Calculated properties

| crystal | space group | theory | CBM effective mass [m0] |
|---|---|---|---|
| tetragonal K₂AgVCl₆ (potassium silver vanadium chloride) | I4/m | r²SCAN+U+rVV10 | 24.00 |
| monoclinic CsUTe₂Cl | P2₁/m | r²SCAN+rVV10 | 8.00 |